| crystal | symmetry | method | result | lab value |
|---|---|---|---|---|
| Mg6TiAlB4 | P-6m2 | r2SCAN meta-GGA | photon-energy span of the hyperbolic band 0.00 eV; CIELAB chroma C*ab 2; L* colour parameter 91; CIE a* 1; b* component in CIE L*a*b* color space 1; smallest eigenvalue of the plasma frequency tensor 3.81 eV | - |
| Y2PtAu | Fm-3m | DFT (PBEsol) | ρ 11.04 g/cm³; DOS at EF 0.69 per eV per atom | - |
| KCuH2 | R-3m | HSE06 hybrid DFT | theoretical energy band gap 3.27 eV | - |
| Pt2ZrAl | P63/mmc | r2SCAN meta-GGA | cell volume per atom 17.2 Å3/atom | - |
| Tl2AgScF6 | Fm-3m | r2SCAN+rVV10 | ρ 6.72 g/cm³; energy above the convex hull of competing phases 15 meV/atom; cohesive energy 4.47 eV per atom | - |
| YPt2B | P6222 | r2SCAN meta-GGA | electrical resistivity at 300 K 69.0 μΩ·cm | - |
| IrB | P63/mmc | r2SCAN meta-GGA | ρ 16.18 g/cm³; cohesive energy 6.88 eV per atom; DOS at EF 0.14 per eV per atom | - |
| GeAs | I4mm | r2SCAN+rVV10 | ρ 6.09 g/cm³; energy above the convex hull of competing phases 118 meV/atom; cohesive energy 3.50 eV per atom; DOS at EF 0.23 per eV per atom | density 6.1 g/cm³ (tetragonal high-pressure phase (distorted NaCl), quenched, X-ray density) |